First-principles data

P21/c Hf<sub>0.5</sub>Zr<sub>0.5</sub>O<sub>2</sub> with 6.25% of the cations replaced by Te, stress-free, one quasi-random Hf15Zr15Te2O64 cell / r²SCAN+rVV10 / effective number of nearest neighbors of Te: 4.0 / mean bond length of tellurium atoms: 2.023 angstrom / effective number of nearest neighbors of Hf: 6.7 / mean bond length of hafnium atoms: 2.131 angstrom / effective number of nearest neighbors of Zr: 6.7 / mean bond length of zirconium atoms: 2.142 angstrom